Calculated properties

Q: What does ωB97X-D3(BJ) give for the product complex of the vapor-phase ligand redistribution HfH₃(CH₃O) + SiH₄ → HfH₄ + SiH₃OCH₃ (multiplicity: singlet)?
A: The scissile Hf–O bond distance is 2.15 Å, the Mayer bond order of the reaction's scissile Hf–O bond is 0.46, the scissile Si–H bond distance is 1.88 Å, the Mayer bond order of the reaction's scissile Si–H bond is 0.34, the distance between the Hf and H atoms that become bonded in the reaction is 1.91 Å and the Hf-H MBO (bond formed on reaction) is 0.60.

Q: What does PBEsol on rescaled r2SCAN geometries give for a free-standing (010) nanofilm (thickness 3.16 nm) of HfSi₂ (Cmcm) (21 atomic planes, both surfaces ending in Si 2.10 Å above the adjacent Hf plane as cut)?
A: The N(EF) is 0.281 states/(eV atom).

Task: estimate the DD-PBE0 on HSE06 geometries result for Si_C-Ti_Si in 4H-SiC (4H polytype, charge +1, spin 1/2, on the quasi-cubic site of C and the quasi-cubic site of Si, about C3v symmetry, nucleus: C with 4 Si at 1.97 to 2.00 Å and 1 Ti at 2.16 Å, 4.66 Å from the atom with the most spin).
Answer: ¹³C Fermi contact term a 2.69 MHz, b(¹³C) (where A∥ = a + 2b) 3.25 MHz and N↑ − N↓ in the atom's Voronoi cell 0.024 electrons

Q: What does GGA-PBEsol give for the band of the antisymmetric C-H stretch of CH2 bonded to C and Si (mixed with the antisymmetric C-H stretch of CH2 bonded to two C; one mode per cell) at the reacting site after the step O-H* + O-Si(nPr)Cl2* → (O)2Si(nPr)Cl* + HCl (earlier: Si(nPr)Cl3 binds at O-H and loses Cl as HCl) on a-SiO₂ terminated by OH at an areal density of 4.1 nm⁻² (slab model with a cell area of 1.5 nm²) (remark: not checked against measurements; one small patch, and a learned potential made the glass; the product may have lower forms; rough, from few k-points)?
A: The per-cell infrared absorption intensity summed over x and y in the surface plane is 1.6 km/mol.